formula  symmetry  case  functional  remark  result
InGa4AlSb6  P3m1  -  r2SCAN meta-GGA  without LO-TO splitting  ω<sub>max</sub>(Γ) 321 cm-1
Sr<sub>2</sub>Ag  Pnnm  -  DFT-LDA  -  electronic density of states near the Fermi level (within about 0.2 eV) 0.666 states/eV per atom
InGa2N3  P3m1  +2.4% biaxial strain in the (0001) plane  PBEsol+D3(BJ)  -  volume 13.1 Å^3/atom
EuGe2-type barium disilicide  -  (0001) biaxial strain, ε = -0.75%  r2SCAN meta-GGA  -  resistivity ρ at 300 K 31.6 μΩ·cm
Sr<sub>4</sub>PbTeSe<sub>4</sub>  I4/m  -  SevenNet-l3i5 (machine-learned potential)  -  C<sub>44</sub> 12.99 GPa; highest Gamma-point phonon wavenumber of the calculated cell 135.0 cm-1; enthalpy of mixing ΔH<sub>mix</sub> from the I4/m end members Sr<sub>4</sub>PbSe<sub>5</sub> and Sr<sub>4</sub>PbTe<sub>5</sub> 7.673 meV atom⁻¹; ν<sub>VRH</sub> 0.282; v<sub>L</sub> (polycrystal) 3.474 km/s; polycrystalline transverse sound velocity 1.915 km/s
KCuCdS<sub>2</sub>  Cmme  -  DFT-LDA  -  highest Gamma-point phonon wavenumber of the calculated cell 418.3 cm-1
Li<sub>3</sub>Te<sub>2</sub>  P4mm  -  r2SCAN meta-GGA  -  ρλ along the c-axis 753.8 10⁻¹⁶ Ω m²
Sn<sub>3</sub>PbS<sub>3</sub>Se  Cm  -  HSE06 hybrid DFT  -  electron effective mass m* 0.19 m_e
AgAlS<sub>2</sub> (silver aluminium sulfide)  P-4m2  at p = 0.5 GPa  r²SCAN+D3(BJ)-ATM  -  ε(0) 7.5
GaBP2  P-4m2  -  DFT-LDA  doubtful: the gap is so narrow that the bands may be inverted  directional harmonic mean hole mass ⟨1/m<sub>h</sub>*⟩⁻¹ 0.233 m_e
ordered AlAs<sub>0.2</sub>Sb<sub>0.8</sub>  I-4  at p = 0.5 GPa  r2SCAN meta-GGA  -  lowest zone-center optical phonon frequency (negative if imaginary) 87.40 cm-1; average lattice thermal conductivity at 300 K 40.09 W/(m K); phonon thermal conductivity perpendicular to the c-axis at 300 K 40.05 W/(m K); lattice thermal conductivity κ<sub>L</sub> along c at 300 K 40.19 W/(m K); κ<sub>l</sub>,avg (300 K, no isotope scattering) 41.04 W/(m K)
ScTi<sub>2</sub>TaO<sub>8</sub>  I-4m2  -  GGA-PBEsol  -  compression modulus 204 GPa